First-principles data

intermetallic Ba2MgPtAu (P4/nmm, No. 129) by r²SCAN → imaginary part of the interband dielectric function at 0.5 eV 32, imaginary part of the interband dielectric function at 0.75 eV 24, imaginary part of the interband dielectric function at 1 eV 13, imaginary part of the interband dielectric function at 1.25 eV 16, imaginary part of the interband dielectric function at 1.5 eV 18, imaginary part of the interband dielectric function at 2 eV 9.2
intermetallic Nb2Mn3Co (P6_3/mmc, No. 194) by r²SCAN → Nb 4d contribution to N(EF) in states per eV per Nb atom 0.94, Mn 3d contribution to N(EF) in states per eV per Mn atom 0.57, Co 3d contribution to N(EF) in states per eV per Co atom 0.59
intermetallic Sc4Pt3Zn (R-3m, No. 166) by r²SCAN (remark: metallic, and in good metals electrons carry most of the heat) → B/G 4.08, longitudinal sound velocity vL 4.23 km s⁻¹, speed of sound (transverse waves) 1.82 km s⁻¹, average sound speed v_avg 2.05 km s⁻¹, characteristic Debye temperature Θ 234 K, κL,min 0.64 W/m·K
LiPaGeS4 (Imma) by r²SCAN → electron m* (∥ b) 3.2 m_e, me* along a 8.4 m_e
francium manganese fluoride Fr3MnF6 (I4/mmm, No. 139) by r2SCAN+U → conduction-band density-of-states effective mass 5.5 m_e, NC (300 K) 3.3e+20 cm^-3, energy of the next same-spin conduction band above the lowest conduction band 2.27 eV, energy of the opposite-spin conduction band minimum above the CBM 2.02 eV, hole effective mass mp* 2.4 m_e, DOS effective mass m*_DOS (holes) 5.2 m_e
Pt2SbTe2 (P6_3/mmc, No. 194) by r2SCAN+rVV10 → Pt 5d PDOS per atom integrated over occupied states 8.9, centroid of the occupied Pt 5d PDOS (EF = 0) -3.96 eV, Sb 5s PDOS per atom integrated over occupied states 1.7, centroid of the occupied Sb 5s PDOS (EF = 0) -10.07 eV, Sb 5p PDOS per atom integrated over occupied states 3.2, centroid of the occupied Sb 5p PDOS (EF = 0) -4.43 eV
RaAu2S4O16 (C2/m, No. 12) by r²SCAN → average Bader volume per Ra atom 29.0 Å^3, average Bader volume per Au atom 20.6 Å^3, average Bader volume per S atom 3.7 Å^3, average Bader volume per O atom 16.4 Å^3
Ru4Ga3Sn (P4/mmm) by r²SCAN → imaginary part of the interband dielectric function at 3 eV 11, imaginary part of the interband dielectric function at 5 eV 5.4